We ran r2SCAN+rVV10 on Ti(OiPr)4 adsorbed on bare monoclinic ZrO2(-111) (undissociated, 0.56 molecules/nm²) (remark: at best metastable, as a reacted form is lower in r2SCAN+rVV10) and found that its minimum O-Zr distance between adsorbate O and surface Zr is 2.26 Å, its minimum Ti-O distance between adsorbate Ti and surface O is 1.96 Å, its maximum change in Ti–O bond length upon adsorption is 0.148 Å and its maximum change in C–O bond length upon adsorption is 0.034 Å.